[rev-vdW-DF2 on r2SCAN+rVV10 geometries] single Ir atom on unsupported monolayer hexagonal BN with a six-atom ring hole passivated by 6 H, one per rim atom (remark: the same calculation in r2SCAN+rVV10 missed its lab check; the top is a crossing of two electronic states): energy of the transition state for crossing the sheet, with the free atom as zero = -1.56 eV, ΔETS for passing through the sheet (ref. adatom on pristine sheet) = -0.57 eV
[r2SCAN+rVV10] single W atom on S-deficient freestanding monolayer 1H-MoS2, two neighbouring S atoms removed from the top surface (remark: this method missed its lab check): energy of the transition state for crossing the sheet, with the free atom as zero = -2.77 eV, energy relative to bulk W at the transition state for passing through = 5.59 eV, ΔETS for passing through the sheet (ref. adatom on pristine sheet) = -0.84 eV
[HSE06+rVV10 on r2SCAN+rVV10 geometries] single-atom Ir on a suspended graphene sheet with a 4O-substituted divacancy rim (remark: the same calculation in r2SCAN+rVV10 missed its lab check): energy of the transition state for crossing the sheet, with the free atom as zero = -0.42 eV, ΔETS for passing through the sheet (ref. adatom on pristine sheet) = 0.75 eV
[HSE06+rVV10 on r2SCAN+rVV10 geometries] single Mg adatom on a free-standing pristine 1T-SnS2 monolayer (remark: the same calculation in r2SCAN+rVV10 missed its lab check; may not be converged): energy of the transition state for crossing the sheet, with the free atom as zero = 1.37 eV
[HSE06+rVV10 on r2SCAN+rVV10 geometries] one Hf atom on free-standing graphene with a divacancy whose 4 rim atoms each carry one H (remark: the same calculation in r2SCAN+rVV10 missed its lab check): energy of the transition state for crossing the sheet, with the free atom as zero = -2.13 eV, ΔETS for passing through the sheet (ref. adatom on pristine sheet) = -0.51 eV
[rev-vdW-DF2] one Fe atom on suspended single-layer 1H-TaS2 with one O substituting for S on the upper side (remark: the same calculation in r2SCAN+rVV10 missed its lab check; the path crosses beside the opening): energy of the transition state for crossing the sheet, with the free atom as zero = -2.08 eV, energy relative to bulk Fe at the transition state for passing through = 2.95 eV, ΔETS for passing through the sheet (ref. adatom on pristine sheet) = 2.25 eV
[r2SCAN+rVV10] isolated Nb atom on a suspended pristine 1H-MoTe2 monolayer (remark: this method missed its lab check; the top is a crossing of two electronic states): energy of the transition state for crossing the sheet, with the free atom as zero = -1.38 eV, energy relative to bulk Nb at the transition state for passing through = 5.38 eV
[RPBE on r2SCAN+rVV10 geometries] single Ti adatom on freestanding 1H-MoS2 monolayer with a vertical O_S + O_S substitutional pair (remark: the same calculation in r2SCAN+rVV10 missed its lab check): energy of the transition state for crossing the sheet, with the free atom as zero = -0.59 eV, ΔETS for passing through the sheet (ref. adatom on pristine sheet) = 1.49 eV